crystal; space group; case; experiment; theory; calculated band-gap energy [eV]
rubidium strontium bismuth bromide (RbSrBiBr6); P312; -; -; CAM-B3LYP; 7.13
SnGe3Si6; I-4m2; -; -; DFT-HSE06; 0.83
beryllium mercury magnesium sulfide (BeHgMg2S4); R3m; -; -; DFT-HSE06; 2.32
uzonite (tetraarsenic pentasulfide); -; -; -; HSE06+D3(BJ); 2.38
Zr-Ru-Ni-Ga compound ZrRuNiGa; F-43m; -; -; PBEsol+DMFT; 0.00
Ba2Ca2P2O; I4/mmm; -; -; DFT-HSE06; 1.14
rock-salt zinc(II) oxide; Fm-3m; [001] axis strained uniaxially by +0.75%; unstrained ZnO (hexagonal): band gap 3.3 eV (298 K, direct, approximate); DFT-HSE06; 2.48
magnesium lead mercury sulfide (MgPbHg2S4); I-42m; -; -; TASK; 1.48
Sb2S3 (antimony sulfide); Pmn2_1; -; Sb2S3 (orthorhombic, Pnma): band gap 1.72 eV (298 K, direct); r2SCAN+D3(BJ); 1.94
RbZnSb; P63/mmc; on the lattice of KZnSb; -; DFT-HSE06; 1.45
Ni2Ge (dinickel germanide); Pmmn; -; -; HISS; 0.00
magnesium cadmium mercury oxide (MgCd2HgO4); Cmmm; -; -; DFT (LDA); 0.00
AgIO3 (silver iodate); R3m; -; AgIO3 (Pca21): band gap 3.4 eV (approximate value); GW (G0W0 from PBE); 3.01
cubic scandium mononitride; -; [111] axis strained uniaxially by +4.5%; unstrained ScN (Fm-3m): band gap 0.9 eV; HSEsol; 0.69
Ga2Te3 (digallium tritelluride); I4_1md; under biaxial strain of -0.75% in the (001) plane; unstrained Ga2Te3 (F-43m): band gap 1.1 eV (298 K); DFT (LDA); 0.71
Ga4Te3Se; P3m1; -; -; TASK; 1.35
Pd-Ni compound Pd5Ni; P4/mmm; -; -; DFT-PBEsol; 0.00
barium magnesium tin nitride (BaMg3SnN4); Cm; -; -; DD-r2SCANH; 2.81
lanthanum lutetium aluminum oxide (La2LuAlO6); P2_1/c; -; -; DFT-r2SCAN; 4.77
SnGe3SeTe3; R3m; -; -; DFT-HSE06; 0.42
strontium magnesium oxide (SrMg4O5); C2/m; -; -; DFT-HSE06; 5.04
Ti2S3Se; C2/m; -; -; vdW-DF-C09; 0.00
PbGe5SiC; Pmm2; -; -; DFT-PBEsol; 0.00
Mg-Sc-Pd compound MgSc2Pd3; P4/mmm; -; -; DFT-PBEsol; 0.00
scandium indium aluminum nitride (Sc2InAl2N5); I4mm; -; -; HSEsol; 1.64
FeCuN; P4/nmm; at 12 GPa; -; DFT-HSE06; 0.00
cadmium mercury zinc sulfide (CdHg2Zn3S6); P3m1; -; -; r2SCANh; 1.26
CsSrH2F; P4/mmm; -; -; SOGGA; 2.37
barium platinum selenide (BaPtSe6); P-1; -; -; GW (G0W0 from HSE06); 2.19
rubidium potassium gold phosphide (RbK4AuP2); R-3m; -; -; HISS; 2.06
HfPt2Te6; R-3; -; -; r2SCAN+D3(BJ); 0.16
Cs2Ti2O5; C2/m; -; -; WC; 3.46